Simulation summary

At the PET-MAD-S 1.6 (machine-learned potential) level, Al₅P₂AsSb₂ (space group No. 160) (R3m order with 43% unlike pairs) shows an E − E(R3m order, 29% unlike pairs) of 5.487 meV atom⁻¹.
At the PET-OMat-S (machine-learned potential) level, Ba4Sn2As5 (space group P2/m) shows a volume per atom of 33 Å3/atom.
At the AM05 level, Ba₂UMnS₆ (space group No. 225) shows a maximum spin magnetic moment on a single atom of 3.753 Bohr magnetons.
According to DFT (LDA), HfTa₂TiO₈ (space group No. 10) has a DOS near E_F (about ±0.4 eV) of 0.442 states/eV per atom, a spin polarisation in the vicinity of the Fermi level of 32.78 % and a maximum spin magnetic moment on a single atom of 0.785 Bohr magnetons.
According to TASK, Pb₃ZnSTe₃ (space group No. 160) (on the lattice of Hg3ZnSTe3) has a DOS near E_F (about ±0.2 eV) of 0.232 states/eV per atom.
According to DFT-r2SCAN, Cu₂MnHfS₄ (space group No. 121) (+2% biaxial strain in the (010) plane) has a hole eff. mass (directional harmonic avg.) of 1.372 m0, a maximum spin magnetic moment on a single atom of 4.305 Bohr magnetons, an elastic strain energy of 5.488 meV atom⁻¹ and a mean in-plane stress σ_∥ (positive = tensile) of 2.185 GPa.
At the DFT-PBEsol level, BeCu₂TiSe₄ (space group No. 121) shows a volume per atom of 20 Å3/atom.
According to DFT (LDA), SnGe2O6 (space group P-31m) (remark: doubtful) has a hole eff. mass (directional harmonic avg.) of 1.951 m0.